Within r2SCAN, Ni5Ag2Sb (space group I4/mmm) is found to have a density of states within about 0.2 eV of the Fermi level of 0.722 states/eV per atom, a shear modulus (Hill average) of 55.39 GPa, a Young's modulus (Hill average) of 149.4 GPa, an elastic constant C11 of 228.9 GPa, an elastic constant C12 of 111.0 GPa and an elastic constant C13 of 151.0 GPa.

PuSe2 (space group P4/nmm, tetragonal) was studied in PBEsol+SOC, where its density of states within about 0.2 eV of the Fermi level equals 1.992 states/eV per atom, its largest spin moment on one atom equals 4.656 μB and its largest orbital moment on one atom, in size equals 2.472 μB.

Within r2SCAN, MnNi6Cd (space group P-6m2, hexagonal) is found to have a density of states within about 0.2 eV of the Fermi level of 0.670 states/eV per atom, a spin polarisation near the Fermi level of -52.04 % and a largest spin moment on one atom of 3.765 μB.

Within PBEsol, Zn2Si2Bi3Sb (space group C2, monoclinic) is found to have a bulk modulus of 48 GPa.

Within HSE06, ε-Ti2N (space group P4_2/mnm, tetragonal) (-2.4% biaxial strain in the (100) plane) is found to have a calculated band gap of 0.00 eV.

Within PBEsol, CoRhAs2 (space group Pmc21) is found to have a transverse speed of sound in a polycrystal of 2.914 km/s and an elastic Debye temperature of 401.8 K.

Within MACE-MPA-0 (machine-learned potential), Au4Zn (space group I4/mmm) is found to have a formation energy of -0.09 eV/atom.

Within PBEsol+SOC, HfGaIr2 (space group Fm-3m) (on the lattice of HfMnIr2) is found to have a density of states within about 0.2 eV of the Fermi level of 0.911 states/eV per atom.